{"compound": "trigonal SrTlO₆I", "space_group": "P312, No. 149", "method": "SevenNet-0+D3(BJ) (machine-learned potential)", "shear modulus (VRH average) [GPa]": 32.50, "polycrystalline Young's modulus (Hill) [GPa]": 85.86, "elastic stiffness coefficient c11 [GPa]": 164.1, "elastic stiffness coefficient c12 [GPa]": 98.19, "elastic stiffness coefficient c13 [GPa]": 48.04, "elastic stiffness coefficient c33 [GPa]": 80.40}
{"compound": "monoclinic K₂Tl₃InI₆", "space_group": "C2, No. 5", "method": "PBEsol", "shear modulus (VRH average) [GPa]": 6.53, "polycrystalline Young's modulus (Hill) [GPa]": 17.23, "isotropic Poisson ratio (VRH)": 0.320, "longitudinal acoustic velocity (polycrystalline average) [km/s]": 2.167, "speed of sound (shear waves, polycrystal) [km/s]": 1.115}
{"compound": "cubic Ti₇AlN₂", "space_group": "Fm3̄m, No. 225", "method": "SevenNet-0 (machine-learned potential)", "shear modulus (VRH average) [GPa]": 54.62, "polycrystalline Young's modulus (Hill) [GPa]": 143.1, "elastic stiffness coefficient c11 [GPa]": 201.9, "elastic stiffness coefficient c12 [GPa]": 86.74, "elastic stiffness coefficient c44 [GPa]": 52.72, "isotropic Poisson ratio (VRH)": 0.309}
{"compound": "tetragonal Ti₂NbBi", "space_group": "P4/mmm, No. 123", "method": "PET-OMat-S (machine-learned potential)", "shear modulus (VRH average) [GPa]": 45.52, "polycrystalline Young's modulus (Hill) [GPa]": 120.1, "elastic stiffness coefficient c11 [GPa]": 171.0, "elastic stiffness coefficient c12 [GPa]": 87.69, "elastic stiffness coefficient c13 [GPa]": 73.32, "elastic stiffness coefficient c33 [GPa]": 185.3}
{"compound": "tetragonal ScHfZr₂", "space_group": "P4/mmm, No. 123", "method": "PET-OMat-S (machine-learned potential)", "shear modulus (VRH average) [GPa]": 33.37, "polycrystalline Young's modulus (Hill) [GPa]": 87.49, "elastic stiffness coefficient c11 [GPa]": 110.5, "elastic stiffness coefficient c12 [GPa]": 58.88, "elastic stiffness coefficient c13 [GPa]": 62.35, "elastic stiffness coefficient c33 [GPa]": 106.3}
{"compound": "rhombohedral In₄LiI₅", "space_group": "R3̄m, No. 166", "method": "PET-OMat-S (machine-learned potential)", "shear modulus (VRH average) [GPa]": 5.29, "polycrystalline Young's modulus (Hill) [GPa]": 14.12, "elastic stiffness coefficient c11 [GPa]": 17.23, "elastic stiffness coefficient c12 [GPa]": 10.42, "elastic stiffness coefficient c13 [GPa]": 12.91, "elastic stiffness coefficient c33 [GPa]": 25.29}
{"compound": "CsScTe2", "space_group": "R-3m", "method": "SevenNet-l3i5 (machine-learned potential)", "shear modulus (VRH average) [GPa]": 12.30, "polycrystalline Young's modulus (Hill) [GPa]": 32.20, "elastic stiffness coefficient c11 [GPa]": 46.00, "elastic stiffness coefficient c12 [GPa]": 19.02, "elastic stiffness coefficient c13 [GPa]": 19.85, "elastic stiffness coefficient c33 [GPa]": 43.23}
{"compound": "cubic MgZnZr₆O₂", "space_group": "Fm3̄m, No. 225", "method": "MACE-MPA-0 (machine-learned potential)", "shear modulus (VRH average) [GPa]": 55.34, "polycrystalline Young's modulus (Hill) [GPa]": 144.1, "highest Gamma-point phonon wavenumber of the calculated cell [1/cm]": 468.8, "isotropic Poisson ratio (VRH)": 0.302, "longitudinal acoustic velocity (polycrystalline average) [km/s]": 5.603, "speed of sound (shear waves, polycrystal) [km/s]": 2.983}
{"compound": "tetragonal silver cadmium iodide", "space_group": "P4̄2m, No. 111", "method": "PET-MAD-S 1.6 (machine-learned potential)", "shear modulus (VRH average) [GPa]": 4.86, "polycrystalline Young's modulus (Hill) [GPa]": 13.22, "elastic stiffness coefficient c11 [GPa]": 19.17, "elastic stiffness coefficient c12 [GPa]": 12.79, "elastic stiffness coefficient c13 [GPa]": 14.65, "elastic stiffness coefficient c33 [GPa]": 19.40}
{"compound": "V2CGe", "space_group": "R-3m", "method": "SevenNet-0 (machine-learned potential)", "remark": "doubtful: the cell is unstable against strain in DFT", "shear modulus (VRH average) [GPa]": 40.90, "polycrystalline Young's modulus (Hill) [GPa]": 113.9, "elastic stiffness coefficient c11 [GPa]": 217.6, "elastic stiffness coefficient c12 [GPa]": 142.2, "elastic stiffness coefficient c13 [GPa]": 154.1, "elastic stiffness coefficient c33 [GPa]": 253.8}
{"compound": "tetragonal YHfGe", "space_group": "P4/nmm, No. 129", "method": "PET-OMAD-S (machine-learned potential)", "shear modulus (VRH average) [GPa]": 46.44, "polycrystalline Young's modulus (Hill) [GPa]": 117.9, "elastic stiffness coefficient c11 [GPa]": 130.7, "elastic stiffness coefficient c12 [GPa]": 82.63, "elastic stiffness coefficient c13 [GPa]": 44.81, "elastic stiffness coefficient c33 [GPa]": 162.7}
{"compound": "Cs2Sn2O3", "space_group": "R-3m", "method": "MACE-MPA-0 (machine-learned potential)", "shear modulus (VRH average) [GPa]": 13.81, "polycrystalline Young's modulus (Hill) [GPa]": 32.76, "elastic stiffness coefficient c11 [GPa]": 67.56, "elastic stiffness coefficient c12 [GPa]": 15.09, "elastic stiffness coefficient c13 [GPa]": 3.36, "elastic stiffness coefficient c33 [GPa]": 16.50}
{"compound": "rhombohedral ScGaF₆", "space_group": "R3̄, No. 148", "method": "PET-MAD-S 1.6 (machine-learned potential)", "shear modulus (VRH average) [GPa]": 30.68, "polycrystalline Young's modulus (Hill) [GPa]": 63.36, "elastic stiffness coefficient c11 [GPa]": 56.68, "elastic stiffness coefficient c12 [GPa]": -21.91, "elastic stiffness coefficient c13 [GPa]": 23.40, "elastic stiffness coefficient c33 [GPa]": 92.17}
{"compound": "BaSrNBr", "space_group": "R3m", "method": "PBEsol", "shear modulus (VRH average) [GPa]": 24.27, "polycrystalline Young's modulus (Hill) [GPa]": 61.87, "elastic stiffness coefficient c11 [GPa]": 76.43, "elastic stiffness coefficient c12 [GPa]": 34.13, "elastic stiffness coefficient c13 [GPa]": 24.62}
{"compound": "triclinic Au₄Se₄Br₃F", "space_group": "P1, No. 1", "method": "PET-MAD-S 1.6 (machine-learned potential)", "shear modulus (VRH average) [GPa]": 7.12, "polycrystalline Young's modulus (Hill) [GPa]": 18.18, "isotropic Poisson ratio (VRH)": 0.276, "longitudinal acoustic velocity (polycrystalline average) [km/s]": 1.875, "speed of sound (shear waves, polycrystal) [km/s]": 1.043, "elastic-constant Debye temperature TD [K]": 112.8}
{"compound": "tetragonal PtPdZn", "space_group": "I4mm, No. 107", "method": "PET-OMat-S (machine-learned potential)", "shear modulus (VRH average) [GPa]": 57.20, "polycrystalline Young's modulus (Hill) [GPa]": 154.3, "elastic stiffness coefficient c11 [GPa]": 249.4, "elastic stiffness coefficient c12 [GPa]": 109.1, "elastic stiffness coefficient c13 [GPa]": 152.0, "elastic stiffness coefficient c33 [GPa]": 201.7}